Calculated properties

Crystal & Symmetry & System & Theory & Remark & Result \\
\hline
ordered Hf$_{0.75}$Ti$_{0.25}$SSe & P-3m1 & - & PBEsol+SOC & - & calculated band gap 0.00 eV \\
MgPbS$_{2}$ & P3m1 & at 8 gigapascals & PBEsol & - & volume 23.8 Å³ per atom \\
CaB$_{2}$O$_{3}$F$_{2}$ & P31m & - & HSE06 & - & calculated smallest direct gap 8.768 eV; elastic constant C11 233.5 GPa; elastic constant C12 72.29 GPa; elastic constant C13 2.75 GPa; elastic constant C33 125.7 GPa; elastic constant C44 2.17 GPa \\
D024 Pt$_{3}$Ti & P6$_{3}$/mmc & under biaxial strain of -2% in the (0001) plane & r2SCAN & - & energy relative to the unstrained cell 19.66 meV/atom; mean in-plane stress, positive in tension -10.41 GPa \\
SnAgAu$_{2}$ & R3m & - & PBEsol & without LO-TO splitting & top optical phonon 160 cm⁻¹ \\
Sr$_{2}$CN$_{2}$H$_{2}$ & P-3m1 & - & B1WC & - & volume 16.5 Å³ per atom \\
Fe3As2O8 & P-1 & - & optB88-vdW+U & - & calculated band gap 1.88 eV \\
Bi$_{2}$CaAg$_{4}$ & C2/m & - & PBEsol & - & volume 22.3 Å³ per atom \\
Sc4FeCo & P4/mmm & - & PBEsol & - & lowest optical phonon at the zone centre (negative if imaginary) 66.39 cm⁻¹ \\
PdSiS & Pca2$_{1}$ & - & r2SCAN & - & volume 16.4 Å³ per atom \\
spinel Ni$_{2}$MgO$_{4}$ & - & - & PBEsol & - & volume 9.8 Å³ per atom \\
PdZrGe & P6$_{3}$mc & - & OFR2 & - & energy of formation -0.85 eV per atom \\
TiCaN$_{2}$O$_{8}$ & C2/m & - & PBEsol & doubtful & hole mass (harmonic mean over directions) 2.011 m_e \\
CsNa3S2 & P-4m2 & - & TASK & - & calculated band gap 4.16 eV \\
Ti$_{4}$B$_{3}$C & Pm-3m & - & PET-OMAD-S (machine-learned potential) & - & bulk modulus 195 GPa \\
CsBrF$_{6}$ & R-3m & uniaxial ε_[0001] = +3%, ε$_{⊥}$ = 0 & PBEsol & doubtful & mean electron mass 2.79 electron masses \\
HfNi$_{4}$Si$_{3}$ & Cmm2 & - & PBEsol & - & bulk modulus 142 GPa \\
Co$_{3}$NiNb$_{2}$ & R-3m & - & mBEEF & - & density of states within about 0.2 eV of the Fermi level 1.249 states/eV per atom \\
Al$_{2}$Cu$_{2}$PtIrTi$_{2}$ & P-4m2 & - & PBEsol & - & energy of formation -0.69 eV per atom \\
GaHf$_{2}$N & P6$_{3}$/mmc & - & PBEsol & - & energy of formation -1.23 eV per atom \\
RhLaLi$_{2}$ & Cmcm & - & PBEsol & - & density 5.147 g/cm³; mean distance to the nearest neighbour 2.675 Å; lattice constant a 3.951 Å; lattice constant b 9.449 Å; lattice constant c 8.839 Å; mean distance from the Li site to its 12 nearest neighbours 3.109 Å \\
InPd$_{2}$Mn & Fm-3m & under biaxial strain of +2% in the (001) plane & LDA (VWN) & - & net moment 1.03 μB per atom \\
MnSrSb & P4/nmm & at 4.5 gigapascals & r2SCAN & - & calculated band gap 0.00 eV \\
MoY$_{2}$O$_{6}$ & Ccce & - & optB88-vdW & - & calculated smallest direct gap 2.469 eV \\